{"formula": "aqueous reaction SiF3-NHSiF3 + F⁻ (Si–N cleavage, SiN_x cluster model)", "case": "3 additional explicit water molecules, 1 M etchant, associative mechanism", "xc": "r2SCAN-D4/SMD//B3LYP-D4", "remark": "this method missed its lab check", "ΔG‡(TS1) vs. separated reactants (Si–F formation, 25 °C) [kJ mol⁻¹]": 13.2, "G(first intermediate, adduct) − G(separated reactants) at 25 °C [kJ mol⁻¹]": -53.7, "free energy of the second transition state (formation of the Si–O bond) relative to the isolated reactants at 25 °C [kJ mol⁻¹]": -31.4, "G_rel of intermediate 2 (adduct, 25 °C, reference: reactants at infinite separation) [kJ mol⁻¹]": -39.8, "ΔG(TS3, 3 H transfers) vs. separated reactants at 25 °C [kJ mol⁻¹]": -12.1, "relative Gibbs energy of intermediate 3 (adduct, 25 °C, separated reactants = 0) [kJ mol⁻¹]": -53.0}
{"formula": "bond-cleaving attack of water, assisted by H3PO4, on the Si–N bond of the SiON cluster model Si(OSiH3)(NH2)2-NHSiH3 in the aqueous phase", "case": "3 additional explicit water molecules, 1 M etchant, associative mechanism", "xc": "ωB97M-V/C-PCM//B3LYP-D4", "remark": "this method missed its lab check; no saddle was found, so a constrained structure stands in for it", "ΔG‡(TS1) vs. separated reactants (Si–O formation, 25 °C) [kJ mol⁻¹]": 14.4}
{"formula": "the aqueous cleavage of the Si-P bond of SiF3-PH2 (a cluster model of phosphorus-doped silicon) by OH⁻", "case": "3 further explicit waters, etchant at 1 mol/L, associative path", "xc": "ωB97M-V/SMD//B3LYP-D4", "remark": "this method missed its lab check; no saddle was found, so a constrained structure stands in for it", "ΔG at 25 °C from the separated reactants to the first transition state (Si–O bond formation with hydrogen transfer) [kJ mol⁻¹]": 37.0}
{"formula": "aqueous cleavage of the Ge-Ge bond of Ge(OGeH3)(GeH3)2-GeH3 (a cluster model of germanium under its native oxide) by F⁻", "case": "reactants plus 3 explicit H2O, etchant conc. 1 M, direct non-adduct route", "xc": "ωB97M-V/SMD//B3LYP-D4", "remark": "this method missed its lab check; no saddle was found, so a constrained structure stands in for it", "Gibbs free energy of the first transition state (Ge-F bond formation and Ge-Ge bond cleavage) relative to the separated reactants at 25 °C [kJ mol⁻¹]": 112.9}